compound	symmetry	case	method	remark	result
δ′-Ti2N	I41/amd, No. 141	relaxed using the r2SCAN functional	LAK	-	ballistic conductance per area (across the (001) plane) 0.337 ×10¹⁵ S/m²; ballistic conductance per area (across the (100) plane) 0.446 ×10¹⁵ S/m²; ballistic conductance per area (across the (110) plane) 0.473 ×10¹⁵ S/m²; ballistic conductance per area (across the (101) plane) 0.438 ×10¹⁵ S/m²; ballistic conductance per area (across the (111) plane) 0.461 ×10¹⁵ S/m²
orthorhombic La3Pd4Zn4	Immm, No. 71	r2SCAN-relaxed structure, a < b < c	LAK	-	ballistic conductance per area (across the (111) plane) 0.483 ×10¹⁵ S/m²
orthorhombic Zr3Cu4Si4	Immm, No. 71	r2SCAN-relaxed structure, a < b < c	HSE06	-	ballistic conductance per area (across the (111) plane) 0.371 ×10¹⁵ S/m²
cubic Laves phase LaRh2	-	relaxed using the r2SCAN functional	r2SCAN	-	ballistic conductance per area (across the (001) plane) 0.436 ×10¹⁵ S/m²; ballistic conductance per area (across the (110) plane) 0.411 ×10¹⁵ S/m²; ballistic conductance per area (across the (111) plane) 0.408 ×10¹⁵ S/m²
tetragonal SrRu2As2	I4/mmm, No. 139	relaxed using the r2SCAN functional	r2SCAN+SOC	-	ballistic conductance per area (across the (001) plane) 0.297 ×10¹⁵ S/m²; ballistic conductance per area (across the (100) plane) 0.327 ×10¹⁵ S/m²; ballistic conductance per area (across the (110) plane) 0.317 ×10¹⁵ S/m²; ballistic conductance per area (across the (101) plane) 0.333 ×10¹⁵ S/m²; ballistic conductance per area (across the (111) plane) 0.319 ×10¹⁵ S/m²
orthorhombic NiSi	Pmmn, No. 59	axes labelled so that a is shorter than b	PBEsol	not checked against measurements	ballistic conductance per area (across the (001) plane) 0.619 ×10¹⁵ S/m²; ballistic conductance per area (across the (100) plane) 0.534 ×10¹⁵ S/m²; ballistic conductance per area (across the (010) plane) 0.507 ×10¹⁵ S/m²; ballistic conductance per area (across the (110) plane) 0.523 ×10¹⁵ S/m²; ballistic conductance per area (across the (101) plane) 0.596 ×10¹⁵ S/m²; ballistic conductance per area (across the (011) plane) 0.573 ×10¹⁵ S/m²
ScCd7	Cmcm	r2SCAN structure, axes a < c < b	PBEsol	-	ballistic conductance per area (across the (001) plane) 0.429 ×10¹⁵ S/m²; ballistic conductance per area (across the (100) plane) 0.433 ×10¹⁵ S/m²; ballistic conductance per area (across the (010) plane) 0.447 ×10¹⁵ S/m²; ballistic conductance per area (across the (110) plane) 0.442 ×10¹⁵ S/m²; ballistic conductance per area (across the (101) plane) 0.431 ×10¹⁵ S/m²; ballistic conductance per area (across the (011) plane) 0.456 ×10¹⁵ S/m²
Mo2C	Pbcn	r2SCAN structure, axes a < c < b	r2SCAN	-	ballistic conductance per area (across the (111) plane) 0.726 ×10¹⁵ S/m²